Calculated properties

r2SCAN+D3(BJ) gives Bi2InSe4 (R-3m) a ΔHf of -0.44 eV atom⁻¹.
r2SCAN+rVV10 gives a neutral Cu-on-Ni antisite in Pt2NiCu5 (Pbam) (32-atom cell, from the pure elements) an E_form of -0.28 eV.
GAM predicts that a sheet of W4SnS10 (Cm) (1 layer) (remark: doubtful: it includes the strain energy of another functional's geometry) has a ΔHf of -0.19 eV atom⁻¹.
DFT-PBEsol gives Ag3AuBa3 (C2/m) a lowest Γ-point phonon frequency excluding acoustic modes (imaginary reported as negative) of 24.85 cm-1.